At the r2SCAN level, the point defect Te_i^{0} in Cd4HgZnTe6 [R3, #146] (supercell size: 24 atoms) shows a computed largest Eg near the Fermi energy of 0.534 eV and a computed energy gap between occupied and unoccupied states of 0.534 eV.
According to SevenNet-l3i5 (machine-learned potential), Zn2Cd2SSeTe2 [Amm2, #38] has a mean atomic volume of 29 Å^3/atom.
At the LDA level, the point defect V_P^{0} in Y2PTe [R-3m, #166] (28 atoms per supercell, pure elements as reference) (remark: doubtful: it includes the strain energy of another functional's geometry) shows a formation enthalpy of 4.5 eV.
According to PBEsol, the (100) surface of TaNi2Al5 [I4/mmm] (7.9 Å film) has a work function φ of 4.5 eV.
According to PBEsol, the point defect V_Te^{0} (5-fold site) in Nb2Te3 [P21/m, #11] (Te-rich case, periodic cell with 30 atoms) (remark: doubtful: it relaxed to a cell whose proportions differ from the given one's by over 8%) has a formation enthalpy of 3.2 eV.
According to PBEsol, the (100) surface of K3InBr4 [I4/mmm] (16.3 Å film) has a CBM depth below vacuum of 2.0 eV.
According to r2SCAN, the point defect N_B in YRh3B2 [P6/mmm, #191] (1 out of 12) has a density of states N(E) averaged over approximately EF ± 0.4 eV of 0.355 states/eV per atom.
At the rev-vdW-DF2 level, PtPdSe4 [C2/m] shows a formation enthalpy of -0.3 eV/atom.
According to PBEsol, the point defect Mg_Sn^{0} (site 2 of 4) in MgLa2Sn9 [P4/mmm, #123] (supercell size: 24 atoms) has a density of states N(E) averaged over approximately EF ± 0.4 eV of 0.524 states/eV per atom.
At the HSE06 level, Ga3Al3N5P [Cm, #8] shows a computed largest Eg near the Fermi energy of 0.919 eV and a computed energy gap between occupied and unoccupied states of 0.919 eV.
At the HSE06 level, Fe4Co [P-3m1] shows a density of states N(E) averaged over approximately EF ± 0.2 eV of 0.841 states/eV per atom.
According to MS-PBEl, the point defect W_Zr in MAX-phase Zr2InN (1 out of 16) (remark: doubtful: it includes the strain energy of another functional's geometry) has a substitution energy of 3.1 eV.
At the r2SCAN level, the point defect Ti_Hf in Be2Hf [P6/mmm, #191] (1 out of 12) shows a lattice parameter a of 3.777 Å, a c-axis length of 3.141 Å, a mean dopant-site bond length (CN = 12) of 2.637 Å and a relative change in volume per atom of -0.997 %.
At the HISS+SOC level, a sheet of BiSF [Pnma] (1 layer) shows an E_vac − E_VBM of 6.9 eV.
According to PBEsol, Au substituting for Ni in NiO [Fm-3m] (3.7% Au) (remark: not the ground state; doubtful) has a density of states N(E) averaged over approximately EF ± 0.4 eV of 0.652 states/eV per atom, a degree of spin polarisation around EF of -20.34 %, a net magnetic moment of the simulation cell (spin only) of 18.95 μB and a maximum spin magnetic moment on a single atom of 1.283 μB.
According to PBEsol, the point defect Br_Cl^{0} in a sheet of ZrBrCl (supercell size: 36 atoms) has a z_max − z_min of the atomic positions of 3.948 Å, a mean radial shift ⟨Δr⟩ of the defect's first neighbours (negative if inward) of -0.006 Å and a maximum host-atom displacement of 0.032 Å.